{"compound": "ZrCl3", "space_group": "#167", "method": "optB86b-vdW", "net magnetic moment [μB per atom]": 0.00}
{"compound": "Li2ZnGeO4", "space_group": "Pmn21", "method": "r2SCAN+rVV10", "net magnetic moment [μB per atom]": 0.00}